r²SCAN ΔSCF predicts that an Y dopant on an Al site next to an Y dopant on an Al site in corundum (Al2O3) (charge 0, atom: O with 2 Al at 1.81 to 1.94 Å and 2 Y at 2.06 to 2.22 Å, 2.1 Å from the defect) (remark: such values missed their lab check) has an O 1s core-level shift (CLS) referenced to the ideal bulk crystal of -0.76 eV, an initial-state O 1s binding-energy shift with respect to the pristine crystal of -0.53 eV and a ΔEB(O 1s) due to final-state effects (vs. the pristine host) of -0.23 eV.
r²SCAN ΔSCF gives an O atom (neighbours Ga at 1.83 Å (which has 4 O), Ga at 1.85 Å (4 O), Zn at 2.14 Å (4 O); 3.19 Å from the defect) at an O vacancy (charge 0; the missing O was bonded to 1 In and 2 Zn; nearest metals Zn at 1.9 Å, Zn at 2.0 Å, Ga at 2.7 Å, In at 2.7 Å and Zn at 3.5 Å) in amorphous In-Ga-Zn oxide (In:Ga:Zn = 1:1:2) (remark: not checked against measurements; a learned potential made the glass) an O 1s core-level binding energy shift relative to the O average in the defect-free film of 0.35 eV.
r²SCAN ΔSCF on HSE06 geometries predicts that an O atom (bonded to 2 Si at 1.70 to 1.73 Å and 1 Zr at 2.27 Å; 3.7 Å from the defect's centre; 0.1 Å into the amorphous Hf0.5Zr0.5O2 from the interface) at an O vacancy (charge +2; 3.1 Å into the amorphous SiO2 from the interface) in a stack of amorphous Hf0.5Zr0.5O2 on amorphous SiO2 (remark: atoms' shifts narrowly missed their lab check; one small model of the interface; includes a wider rearrangement of the stack) has an O 1s core-level shift with respect to the mean binding energy in the interior of a-Hf0.5Zr0.5O2 without the defect of 2.70 eV.
r²SCAN ΔSCF on r²SCAN+rVV10 geometries predicts that an O atom (bonded to H and C, and to Hf of the surface; donating an H bond to O) of intact adsorbed EtOH on hydroxyl-covered monoclinic HfO2(001) with a bridging OH density of 7.6 × 10¹⁴ cm⁻² (surface concentration Γ = 0.95 nm⁻²) (remark: not checked against measurements) has an O 1s binding energy shift referenced to O bonded to H and C in gaseous ethanol of -0.24 eV, an initial-state part of the O 1s shift (relative to O bonded to H and C in gaseous EtOH) of 1.74 eV and a final-state (screening) part of the O 1s shift (relative to O bonded to H and C in gaseous EtOH) of -1.98 eV.
r²SCAN ΔSCF gives an O atom (neighbours Ga at 1.87 Å (which has 4 O), Ga at 1.92 Å (4 O), Zn at 2.00 Å (4 O); 1.8 Å from the defect) at an O vacancy (charge +2; the missing O was bonded to 1 In, 1 Ga and 2 Zn; nearest metals Zn at 2.2 Å, Ga at 2.3 Å, Zn at 2.4 Å, In at 2.6 Å and Zn at 3.4 Å) in amorphous oxide with a metal composition of In:Ga:Zn = 2:1:3 (remark: not checked against measurements; a learned potential made the glass; without the cell's charged background, about 0.2 eV higher per unit of positive charge) an O 1s core-level binding energy shift relative to the O average in the defect-free film of 0.43 eV.
PBEsol ΔSCF on HSE06 geometries predicts that an O atom (bonded to 1 Si at 1.60 Å and 2 Hf at 2.24 to 2.27 Å; 3.6 Å from the defect's centre; at the interface) at interstitial H (charge +1; 3.3 Å into the amorphous SiO2 from the interface) in a stack of m-HfO2(001) on a-SiO2 (remark: atoms' shifts narrowly missed their lab check; one small model of the interface) has an O 1s core-electron binding energy (CEBE) minus its mean inside the monoclinic HfO2 without the defect of 1.74 eV, an initial-state O 1s binding-energy shift with respect to the mean peak position inside the monoclinic HfO2 without the defect of 0.96 eV and an O 1s core-level shift due to final-state effects, taking as reference the mean line inside the defect-free monoclinic HfO2 layer of 0.78 eV.
r²SCAN ΔSCF on r²SCAN+rVV10 geometries predicts that an O atom (in C3H9O3Sn; bonded to C and Sn; one of 2 alike) of the adsorbed product of the step O-H* + Sn(OMe)4 → O-Sn(OMe)3* + MeOH on hydroxylated wurtzite ZnO(0001) (5.6 bridging OH/nm²) (surface concentration Γ = 0.92 nm⁻²) (remark: not checked against measurements; the slab has an unscreened polarization field; the product may have lower forms) has a core-level O 1s binding-energy shift (relative to O bonded to C and Sn in gaseous Sn(OMe)4) of -3.13 eV, an initial-state part of the O 1s shift (relative to O bonded to C and Sn in gaseous Sn(OMe)4) of -1.95 eV and a final-state (screening) part of the O 1s shift (relative to O bonded to C and Sn in gaseous Sn(OMe)4) of -1.18 eV.
HSE06 ΔSCF on r²SCAN+rVV10 geometries gives an O atom (in ClMoO2; bonded to Mo; one of 2 alike) of the adsorbed product of the step S-H* + MoO2Cl2 → S-MoO2Cl* + HCl on Ge(100)-(2×1) with every dimer capped by one SH and one H, the SH groups aligned on one side of the row (surface concentration Γ = 0.78 nm⁻²) (remark: not checked against measurements; the product may have lower forms; less sure, as electrons probably drifted into a level that the hole pulls down) an O 1s binding energy shift relative to O bonded to Mo in gas-phase MoO2Cl2 of -2.83 eV.